Calculated properties

Compound; Space group; System; Theory; Remark; Result
cubic GaSb; -; zinc substituting for gallium next to a vacancy on the antimony sublattice, lowest-energy structure taken separately for each charge; hybrid DFT (HSE06); not checked against measurements; "ε(2+/0) − E_v 0.11 eV; pressure derivative of the (+2/0) level position above the valence-band maximum -133 meV/GPa; d[E_C − ε(+2/0)]/dP 286 meV/GPa"
antiferrodistortive SrTiO₃; -; gold substituting for titanium, total spin moment of 0 μB in the +1 charge state and 1 μB in the 0 charge state; DD-r2SCAN; "one charge is never the lowest (negative U); depends on the cell's size; may include a distortion of the host itself"; "ε(+/0) − E_v 2.12 eV; donor ionization energy (+/0) 1.63 eV"
tetragonal BaTiO3; P4mm; Ca on Ba's site; DD-RSH-CAM; "the perfect host is probably unstable at 0 K; the carriers may be the host's own; a charge may not be stable"; "ε(2+/0) − E_v 1.19 eV; E_c − ε(2+/0) 3.12 eV"
bixbyite In2O3; Ia-3; vacancy of In next to a vacancy of O, on the In site with 6 O neighbours at a mean 2.19 Å, net spin 1 μB at charge +2 and 0 μB at charge +1; DFT (r2SCAN); "one charge is never the lowest (negative U); this method missed its lab check"; "ε(2+/+) − E_v 0.80 eV; E_c − ε(2+/+) 0.87 eV"